{"formula": "monoclinic Zr2Co2YLi3N6", "sg": "No. 8", "xc": "DFT-r2SCAN", "net spin moment [μB per atom]": 0.00}
{"formula": "orthorhombic RhCoSi", "sg": "No. 62", "xc": "DFT-r2SCAN", "E_form [eV atom⁻¹]": -0.55}
{"formula": "monoclinic Mg2Ge2O6", "sg": "No. 5", "xc": "DFT-r2SCAN", "net spin moment [μB per atom]": 0.00}
{"formula": "monoclinic SnFeLaO5", "sg": "No. 4", "xc": "r2SCAN+U+rVV10", "maximum local magnetic moment [μ_B]": 3.95, "energy gain of the FM state over the most stable alternative spin configuration [meV per magnetic atom]": -91}
{"formula": "Ta3O4N", "sg": "C2/m", "xc": "DFT-r2SCAN", "volume per atom [A^3/atom]": 12.2}
{"formula": "Cs2SbCl6", "sg": "I41/amd", "case": "(112) surface", "xc": "DFT-r2SCAN", "WF [eV]": 5.15}
{"formula": "orthorhombic Al3HfSi", "sg": "No. 63", "xc": "DFT-r2SCAN", "computed Eg [eV]": 0.00}
{"formula": "Mg3N2", "sg": "Pn-3m", "case": "no spin", "xc": "DFT-r2SCAN", "volume per atom [A^3/atom]": 12.5}
{"formula": "orthorhombic Rh2AlFeO6", "sg": "No. 51", "case": "(011)-oriented surface", "xc": "r2SCAN+U", "surface energy σ [J m-2]": 2.01}
{"formula": "monoclinic ordered AlSb0.8P0.2", "sg": "No. 5", "xc": "r2SCAN+rVV10", "E_form [eV atom⁻¹]": -0.31}
{"formula": "tetragonal Zn3PtPdIrCoCr", "sg": "No. 99", "xc": "DFT-r2SCAN", "volumetric mass density [g/cm^3]": 12.42, "cohesive energy [eV atom⁻¹]": 4.02, "density of states at the Fermi level [per eV per atom]": 0.351}
{"formula": "SrZrSi", "sg": "Cmcm", "xc": "DFT-r2SCAN", "computed Eg [eV]": 0.00}
{"formula": "Ga3WN5", "sg": "Pc", "xc": "r2SCAN+rVV10", "net spin moment [μB per atom]": 0.00}
{"formula": "tetragonal GaIrAg2", "sg": "No. 139", "xc": "DFT-r2SCAN", "E_form [eV atom⁻¹]": -0.04}
{"formula": "orthorhombic CdSbAs", "sg": "No. 24", "xc": "HSE06+D3", "remark": "with spin-orbit coupling", "ΔE vs. competing phases [meV/atom]": 31}
{"formula": "hexagonal PdNiGe", "sg": "No. 189", "xc": "DFT-r2SCAN", "remark": "the crystal is unstable", "exothermicity of reaction with solid S [eV per S atom]": 0.71}
{"formula": "hexagonal Sn2Nb2Zr3Si", "sg": "No. 194", "xc": "DFT-r2SCAN", "volume per atom [A^3/atom]": 20.2}
{"formula": "orthorhombic Ni4Pr3As4", "sg": "No. 71", "case": "(013)-oriented surface, NM calculation", "xc": "DFT-r2SCAN", "WF [eV]": 3.08}
{"formula": "tetragonal GaBe2CuTe4", "sg": "No. 82", "xc": "DFT-r2SCAN", "rigidity modulus [GPa]": 35, "E [GPa]": 87}
{"formula": "rhombohedral ordered In0.5Al0.5Te0.5Se0.5", "sg": "No. 160", "xc": "optB86b-vdW", "net spin moment [μB per atom]": 0.00}
{"formula": "monoclinic Au5AgSe3", "sg": "No. 11", "xc": "r2SCAN+rVV10", "E_form [eV atom⁻¹]": -0.04}
{"formula": "monoclinic ZrSr3Se5", "sg": "No. 15", "xc": "DFT-r2SCAN", "volume per atom [A^3/atom]": 30.8}
{"formula": "orthorhombic Mn2VC2", "sg": "No. 63", "xc": "DFT-r2SCAN", "net spin moment [μB per atom]": 0.00}
{"formula": "monoclinic Sr6O14", "sg": "No. 12", "xc": "DFT-r2SCAN", "E_form [eV atom⁻¹]": -1.79}